Simulation summary

crystal; space group; theory; result
Pt3Pd4Ni2; C2/m; r2SCAN; "Ni 3d electron count per atom (filled states) 8.6; barycentre of the filled part of the Ni 3d band referenced to the Fermi energy -2.34 eV; Pd 4d electron count per atom (filled states) 9.3; barycentre of the filled part of the Pd 4d band referenced to the Fermi energy -2.88 eV; Pt 5d electron count per atom (filled states) 9.0; barycentre of the filled part of the Pt 5d band referenced to the Fermi energy -3.22 eV"
InMgYS4; Imma; r2SCAN; "Y 4d electron count per atom (filled states) 1.7; In 5s electron count per atom (filled states) 0.9; occupied In 5s band center relative to the valence band maximum -6.24 eV; In 5p electron count per atom (filled states) 1.4; S 3p electron count per atom (filled states) 4.9; occupied S 3p band center relative to the valence band maximum -1.77 eV"
Ti4SrN6; Cmcm; r2SCAN; "Ti 3d electron count per atom (filled states) 2.2; occupied Ti 3d band center relative to the valence band maximum -3.09 eV; N 2p electron count per atom (filled states) 4.2; occupied N 2p band center relative to the valence band maximum -2.76 eV"
Fe6Ge2B; P-62m; r2SCAN; "Fe 3d electron count per atom (filled states) 6.8; barycentre of the filled part of the Fe 3d band referenced to the Fermi energy -2.90 eV; Ge 4s electron count per atom (filled states) 1.4; barycentre of the filled part of the Ge 4s band referenced to the Fermi energy -10.08 eV; Ge 4p electron count per atom (filled states) 3.2; barycentre of the filled part of the Ge 4p band referenced to the Fermi energy -4.64 eV"
Pd5NaAs2; Immm; r2SCAN; "Pd 4d electron count per atom (filled states) 9.2; barycentre of the filled part of the Pd 4d band referenced to the Fermi energy -3.06 eV; As 4s electron count per atom (filled states) 1.6; barycentre of the filled part of the As 4s band referenced to the Fermi energy -11.97 eV; As 4p electron count per atom (filled states) 3.5; barycentre of the filled part of the As 4p band referenced to the Fermi energy -4.56 eV"
IrLaSb; P-62m; r2SCAN; "La 5d electron count per atom (filled states) 2.2; barycentre of the filled part of the La 5d band referenced to the Fermi energy -3.14 eV; La 4f electron count per atom (filled states) 0.2; barycentre of the filled part of the La 4f band referenced to the Fermi energy -2.23 eV; Ir 5d electron count per atom (filled states) 8.1; barycentre of the filled part of the Ir 5d band referenced to the Fermi energy -2.79 eV"
NbTiCP; P-3m1; r2SCAN; "Ti 3d electron count per atom (filled states) 2.8; barycentre of the filled part of the Ti 3d band referenced to the Fermi energy -2.81 eV; Nb 4d electron count per atom (filled states) 4.1; C 2p electron count per atom (filled states) 3.3; barycentre of the filled part of the C 2p band referenced to the Fermi energy -4.00 eV; P 3p electron count per atom (filled states) 3.7"
Mg14NbSn; Amm2; r2SCAN; "Nb 4d electron count per atom (filled states) 5.0; barycentre of the filled part of the Nb 4d band referenced to the Fermi energy -1.54 eV; Sn 5s electron count per atom (filled states) 1.7; barycentre of the filled part of the Sn 5s band referenced to the Fermi energy -7.82 eV; Sn 5p electron count per atom (filled states) 3.9; barycentre of the filled part of the Sn 5p band referenced to the Fermi energy -3.08 eV"
Sc4Ni2PdAu; R-3m; r2SCAN; "Sc 3d electron count per atom (filled states) 1.9; barycentre of the filled part of the Sc 3d band referenced to the Fermi energy -2.25 eV; Ni 3d electron count per atom (filled states) 8.9; barycentre of the filled part of the Ni 3d band referenced to the Fermi energy -1.89 eV; Pd 4d electron count per atom (filled states) 9.3; barycentre of the filled part of the Pd 4d band referenced to the Fermi energy -3.95 eV"
In8MnLa2; P4/mmm; r2SCAN; "In 5s electron count per atom (filled states) 1.2; barycentre of the filled part of the In 5s band referenced to the Fermi energy -5.32 eV; In 5p electron count per atom (filled states) 1.9; barycentre of the filled part of the In 5p band referenced to the Fermi energy -2.72 eV"
PtYCa2; Amm2; r2SCAN; "Y 4d electron count per atom (filled states) 2.2; barycentre of the filled part of the Y 4d band referenced to the Fermi energy -2.28 eV; Pt 5d electron count per atom (filled states) 9.2; barycentre of the filled part of the Pt 5d band referenced to the Fermi energy -3.57 eV"
Ga2CuY8; C2/m; r2SCAN; "Ga 4p electron count per atom (filled states) 2.6; barycentre of the filled part of the Ga 4p band referenced to the Fermi energy -1.73 eV"